crystal & system & functional & remark & result \\
\hline
gaseous InMe2(OMe)⁻ & doublet, anion of: methoxodimethylindium & ωB97X-D3(BJ) & - & zero-point energy 2.976 eV \\
gaseous SiF3(NH2)⁺ & doublet, cation of: aminotrifluorosilane & ωB97X-D3(BJ) & - & zero-point energy 0.939 eV; highest harmonic wavenumber 3510 cm-1 \\
gaseous CrF3⁻ & quintet, anion of: chromium trifluoride & ωB97X-D3(BJ) & - & zero-point energy 0.122 eV \\
gaseous Mg(OEt)2⁻ & doublet, anion of: diethoxomagnesium & ωB97X-D3(BJ) & - & zero-point energy 3.761 eV \\
gaseous CH2FI & name: fluoroiodomethane & ωB97X-D3(BJ) & - & zero-point energy 0.823 eV; lowest harmonic wavenumber 279 cm-1; highest harmonic wavenumber 3207 cm-1 \\
gaseous GeMe3(OMe)⁺ & doublet, cation of: methoxytrimethylgermane & ωB97X-D3(BJ) & - & zero-point energy 4.082 eV \\
gaseous C2F5CN⁺ & doublet, much stretched, cation of: pentafluoropropionitrile & ωB97X-D3(BJ) & DFT may falsely share the charge between the ion's pieces & zero-point energy 0.931 eV \\
gaseous CH2FCF3⁺ & doublet, cation of: 1,1,1,2-tetrafluoroethane & ωB97X-D3(BJ) & - & zero-point energy 1.183 eV; lowest harmonic wavenumber 75 cm-1; highest harmonic wavenumber 3217 cm-1 \\
gaseous RuCpMe(CO) & name: carbonyl(cyclopentadienyl)(methyl)ruthenium & ωB97X-D3(BJ) & - & zero-point energy 3.520 eV \\
gaseous RhO(OH)2⁺ & triplet, cation of: dihydroxooxorhodium & ωB97X-D3(BJ) & a ground state's spin is unsure & zero-point energy 0.837 eV; lowest harmonic wavenumber 202 cm-1; highest harmonic wavenumber 3709 cm-1 \\
gaseous AsO(OH)⁺ & doublet, cation of: hydroxooxoarsenic & ωB97X-D3(BJ) & - & zero-point energy 0.432 eV \\
gaseous CrS & name: chromium monosulfide & ωB97X-D3(BJ) & - & zero-point energy 0.024 eV; harmonic wavenumber 384 cm-1 \\
gaseous HNsBu2⁺ & doublet, cation of: di-sec-butylamine & ωB97X-D3(BJ) & - & zero-point energy 7.168 eV \\
gaseous SbHMe & name: hydrido(methyl)antimony & ωB97X-D3(BJ) & - & zero-point energy 1.145 eV; lowest harmonic wavenumber 162 cm-1; highest harmonic wavenumber 3175 cm-1 \\
gaseous ZnEtPh⁻ & doublet, anion of: ethyl(phenyl)zinc & ωB97X-D3(BJ) & the ion is at best metastable & zero-point energy 4.167 eV \\
gaseous BCl2(SMe)⁺ & doublet, cation of: dichloro(methanethiolato)borane & ωB97X-D3(BJ) & - & zero-point energy 1.224 eV; lowest harmonic wavenumber 20 cm-1; highest harmonic wavenumber 3202 cm-1 \\
gaseous TeMe(SMe)⁺ & doublet, cation of: (methanethiolato)(methyl)tellurium & ωB97X-D3(BJ) & - & zero-point energy 2.082 eV \\
gaseous AlCl(PH3)⁺ & doublet, cation of: chloro(phosphine)aluminium & ωB97X-D3(BJ) & - & zero-point energy 0.788 eV; lowest harmonic wavenumber 68 cm-1; highest harmonic wavenumber 2559 cm-1 \\
gaseous WOF4(OMe2)⁺ & doublet, in loosely held pieces, cation of: (dimethyl ether)tetrafluorooxotungsten & ωB97X-D3(BJ) & - & zero-point energy 2.465 eV \\
gaseous (CH2SiCl2)2 & name: 1,1,3,3-tetrachloro-1,3-disilacyclobutane & ωB97X-D3(BJ) & - & zero-point energy 1.699 eV \\
gaseous Sn(tBu)(NMe2)2⁻ & singlet, anion of: (tert-butyl)bis(dimethylamido)tin & ωB97X-D3(BJ) & - & zero-point energy 7.674 eV \\
gaseous SnH(NMe2)⁻ & doublet, anion of: (dimethylamido)hydridotin & ωB97X-D3(BJ) & - & zero-point energy 2.330 eV \\
gaseous RuHCl & name: chlorohydridoruthenium & ωB97X-D3(BJ) & a ground state's spin is unsure & zero-point energy 0.155 eV \\
gaseous BF(OH)2 & name: fluorodihydroxyborane & ωB97X-D3(BJ) & - & zero-point energy 1.007 eV; lowest harmonic wavenumber 428 cm-1; highest harmonic wavenumber 3903 cm-1 \\
gaseous thiophene⁺ & doublet, cation of: thiophene & ωB97X-D3(BJ) & - & zero-point energy 1.804 eV \\
gaseous n-C3F7OCH3⁺ & doublet, in loosely held pieces, cation of: heptafluoropropyl methyl ether & ωB97X-D3(BJ) & - & zero-point energy 2.193 eV \\
gaseous MoHF5 & name: pentafluorohydridomolybdenum & ωB97X-D3(BJ) & - & zero-point energy 0.577 eV; lowest harmonic wavenumber 84 cm-1; highest harmonic wavenumber 2120 cm-1 \\
gaseous SnH3(SMe)⁺ & doublet, cation of: trihydrido(methanethiolato)tin & ωB97X-D3(BJ) & - & zero-point energy 1.602 eV \\
gaseous Ir(NMe2)2⁻ & singlet, anion of: bis(dimethylamido)iridium & ωB97X-D3(BJ) & - & zero-point energy 4.426 eV \\
gaseous AlCl3⁺ & doublet, cation of: aluminium trichloride & ωB97X-D3(BJ) & - & zero-point energy 0.124 eV \\
gaseous Si(NMe2)3⁺ & singlet, cation of: tris(dimethylamido)silicon & ωB97X-D3(BJ) & - & zero-point energy 6.909 eV \\
gaseous PH2(OMe) & name: methoxyphosphine & ωB97X-D3(BJ) & - & zero-point energy 1.652 eV; lowest harmonic wavenumber 175 cm-1; highest harmonic wavenumber 3149 cm-1 \\